DFT results

GdAsP4 (P21/m) by r2SCAN meta-GGA -> calculated least direct gap 0.53 eV
CdBrCl (No. 160) by r2SCAN+D4 -> formation energy -1.2 eV/atom